DFT results

With DFT (r2SCAN), we obtain for Bi on the Te site (BiTe) (site 2 of 2) in Cd5SeTe4 in I-4m2 (1-in-12 replacement) a unit cell dimension a of 4.558 Å, a c-axis length of 32.77 Å, an average of the 4 shortest interatomic distances from the doping site of 2.850 Å and a volume change per atom of 0.456 %.
Calculations on a neutral S-on-Pt antisite defect (SPt) (site 2 of 2) in HfSnPt2S8 in P1 (relative to the pure elements, supercell of 24 atoms) with r2SCAN+rVV10 (remark: doubtful: it includes the strain energy of another functional's geometry) yield a formation energy E_f of 2.94 eV.
With AM05, we obtain for V6CrGa in Pm-3 (remark: doubtful: it includes the strain energy of another functional's geometry) a heat of formation of -0.13 eV/atom.
Calculations on a neutral Ga vacancy in SrGa2B2O7 in Cmcm (48-atom cell, from the pure elements) with MS1 (remark: doubtful: it includes the strain energy of another functional's geometry) yield a formation energy E_f of 9.17 eV.
Calculations on a Sc2MnGe2(100) slab in P4/mbm (slab thickness = 9.8 Å) with r2SCAN+rVV10 (remark: not the ground state) yield a total magnetic moment per atom of 0.82 μB per atom.
With PET-OMat-S (machine-learned potential), we obtain for a perovskite YFeO3(001) slab (slab thickness = 10.3 Å) a γ_surf of 1.22 J m⁻².
With optB86b-vdW, we obtain for the (101) surface of CuAl2Se4 in I-42m (9.5 Å film) a calculated band gap of 0.00 eV.
Calculations on a neutral Sc vacancy (VSc) (site 4 of 4) in YSc4AlN6 in Cm (relative to the pure elements, supercell of 24 atoms) with DFT (LDA) (remark: doubtful: it includes the strain energy of another functional's geometry) yield a formation energy E_f of 10.51 eV.
With DFT (r2SCAN), we obtain for La on the Ca site (LaCa) in Ca2CuO3 in Immm (1-in-10 replacement) a unit cell dimension a of 3.267 Å, a b-axis lattice constant of 3.815 Å, a c-axis length of 12.23 Å, an average of the 7 shortest interatomic distances from the doping site of 2.484 Å and a volume change per atom of 2.493 %.
With r2SCAN+SOC, we obtain for a neutral Ge vacancy (VGe) (site 3 of 6) in Sn3Ge7Si2 in C2 (periodic cell with 36 atoms) a DOS within ~0.4 eV of E_F of 0.172 states/eV per atom.
Calculations on a SrPdAuAs2(100) slab in P4/nmm (slab thickness = 8.9 Å) with r2SCAN+rVV10 yield a work function Φ of 4.10 eV.
With SevenNet-l3i5 (machine-learned potential), we obtain for ZrCr5MoP4 in Amm2 an atomic volume of 13.0 A^3/atom.